crystal  case  method  remark  result
surface reaction HCOOH_ads → CHOH_ads + O_ads on Ir(111) with 11.6 × 10¹⁴ cm⁻² of preadsorbed F  1.03 nm² cell  harmonic transition-state theory on optB88-vdW//rev-vdW-DF2  the same calculation in rev-vdW-DF2 missed its lab check on clean surfaces' barriers; any barrier to entering the layer is left out  decadic logarithm of the reactive sticking coefficient at 300 °C in the absence of blocking by the layer -5.5
reaction Ru(C6H6)(tmm)* → Ru(CH2C(CH)CH2)(C6H6)* + H* on Ru(0001) precovered with 12.6 O per nm²  1.59 nm² cell, tmm: trimethylenemethane  harmonic transition-state theory on RPBE//rev-vdW-DF2  the barrier may be too low, as DFT didn't follow the whole path; any barrier to entering the layer is left out  decadic logarithm of the reactive sticking coefficient at 300 °C in the absence of blocking by the layer -26.8
the reaction Al(CH3)3* → Al(CH3)2* + CH3* on Al-terminated θ-CuAl2(001) precovered with 21.9 Cu per nm²  1.46 nm² cell  harmonic transition-state theory on RPBE//rev-vdW-DF2  the layer has a lower arrangement that the search missed; the barrier may be too high, as the path starts above the reactants' lowest state; the surface itself rearranges; counts from the reactant's rearranged layer; the top may be too high, as its layer is in a higher form than the reactant's; the layer is metastable  reactive sticking coefficient at 300 °C (log10) -9.3
the reaction SiO* → O* + Si* on Mo(110) precovered with 10.7 O per nm²  1.12 nm² cell  harmonic transition-state theory on rev-vdW-DF2  this method missed its lab check on clean surfaces' barriers; the layer has a lower arrangement that the search missed; the saddle has no imaginary mode on a rigid slab; the layer rearranges into a higher form than its reference, and a lower one may exist; any barrier to entering the layer is left out  decadic logarithm of the reactive sticking coefficient at 300 °C in the absence of blocking by the layer 0.0
reaction Rh(C2H4)2(Cp)* → Rh(cyclo[CCHCHCHCH])(C2H4)2* + H* on Rh(111) precovered with 10.2 O per nm²  1.57 nm² cell  harmonic transition-state theory on rev-vdW-DF2  this method missed its lab check on clean surfaces' barriers; any barrier to entering the layer is left out; may be too fast, as any rise to the separated fragments isn't counted  decadic logarithm of the reactive sticking coefficient at 300 °C in the absence of blocking by the layer -0.1
chlorine transfer to the surface (MoOCl₄* → MoOCl₃* + Cl*) on tetragonal MoSi₂(112) with Si termination and an initial Si adatom density of 16.9 nm⁻²  1.24 nm² cell  harmonic transition-state theory on r2SCAN+rVV10//rev-vdW-DF2  the same calculation in rev-vdW-DF2 missed its lab check on clean surfaces' barriers; the layer has a lower arrangement that the search missed; the saddle has no imaginary mode on a rigid slab; the surface itself rearranges; counts from the reactant's rearranged layer; the saddle is mainly another motion than the bond's breaking; may be too fast, as any rise to the separated fragments isn't counted  reactive sticking coefficient at 300 °C (log10) 0.0
bond cleavage in SiH₄* giving SiH₃* + H* on Si-terminated C54-TiSi₂(111) after preadsorption of 17.6 Ti atoms nm⁻²  1.36 nm² cell  harmonic transition-state theory on r2SCAN+rVV10//rev-vdW-DF2  the same calculation in rev-vdW-DF2 missed its lab check on clean surfaces' barriers; the program warned about an electronic state; the saddle is mainly another motion than the bond's breaking  reactive sticking coefficient at 300 °C (log10) 0.0
dissociation of adsorbed AlFI₂ into adsorbed AlI₂ and F on the Al/Co-terminated CoAl(110) surface  -  harmonic transition-state theory on r2SCAN+rVV10//rev-vdW-DF2  the same calculation in rev-vdW-DF2 missed its lab check on barriers; the energy of spin polarization is rev-vdW-DF2's; the barrier may be too low, as DFT didn't follow the whole path; the slab's lower magnetic state isn't used  reactive sticking coefficient at 300 °C (log10) 0.0